tetragonal (P42/nmc) ZrO2 with Ti on 9.38% of the cation sites, stress-free, one quasi-random Zr29Ti3O64 cell by DFT-LDA (remark: the same calculation in r2SCAN+rVV10 missed its lab check) -> energy relative to the polar Pca21 phase 0.4 meV per formula unit
antipolar Pbca phase of Hf₀.₅Zr₀.₅O₂ with 6.25% cation-site Sc and 3.12% anion-site F substitution, fully relaxed, single Hf₁₅Zr₁₅Sc₂O₆₂F₂ SQS by DFT (r2SCAN) (remark: not checked against measurements) -> energy relative to the polar Pca21 phase -11.9 meV per formula unit
Al-substituted Pbca Hf₀.₅Zr₀.₅O₂ (antipolar orthorhombic), Al/(all cations) = 12.5%, compensating O vacancy site fraction = 3.12%, fully relaxed, single Hf₁₄Zr₁₄Al₄O₆₂ SQS by DFT (PBEsol) (remark: not checked against measurements; the polar phase is strongly distorted; a more distorted form of the stress-free polar phase is lower) -> energy relative to the polar Pca21 phase -1.8 meV per formula unit
Ti:Hf₀.₅Zr₀.₅O₂ in the antipolar Pbca phase, 18.8 cation% Ti, fully relaxed, single Hf₁₃Zr₁₃Ti₆O₆₄ SQS by DFT (r2SCAN) (remark: not checked against measurements) -> energy relative to the polar Pca21 phase 2.9 meV per formula unit